Computed values

Within r2SCAN meta-GGA, CoPt2 [I4/mmm] is found to have a resistivity times mean free path along worst axis of 14.1 ×10⁻¹⁶ Ω m² and a spin polarisation of current of 35 %.
Within r2SCAN meta-GGA, Ni5ZnSb [P4/mmm] is found to have a resistivity times mean free path along worst axis of 22.9 ×10⁻¹⁶ Ω m².
Within r²SCAN+rVV10, the barium platinum bismuth antimonide BaPt₂BiSb [P2₁/m] is found to have a resistivity times mean free path along worst axis of 44.3 ×10⁻¹⁶ Ω m².
Within r2SCAN meta-GGA, intermetallic MgZr₅Al₃ [P6₃/mcm] is found to have a resistivity times mean free path along worst axis of 32.3 ×10⁻¹⁶ Ω m².